Calculated properties

With DFT (r2SCAN), we obtain for the (0001) surface of NiAs-type NiBi in P63/mmc (ending in Ni over Bi) a WF of 4.30 eV.